Simulation summary

1. the insertion of GaF into H3Si-SiH3: CCSD(T) at the basis limit insertion barrier ΔE‡ 200.64 kJ mol⁻¹, reaction energy E_rxn -1.79 kJ mol⁻¹, ΔEST of the inserting species 397.92 kJ mol⁻¹
2. oxidative addition of the H3C–SiH3 bond to GeH(NH2): CCSD(T) at the basis limit insertion barrier ΔE‡ 141.34 kJ mol⁻¹, reaction energy E_rxn -69.81 kJ mol⁻¹, ΔEST of the inserting species 192.41 kJ mol⁻¹